Calculated properties

HSE06 run on wurtzite AlN, Si at an interstitial site (remark: the guest may have taken a host atom's site) finished: nearest-neighbour distance dNN of Si (neighbour: N), charge +4 = 1.68 angstrom